{"formula": "ZnPtZr", "sg": "P-62m", "xc": "DFT-r2SCAN", "lowest ω_opt(Γ) (< 0 if imaginary) [1/cm]": 90.90}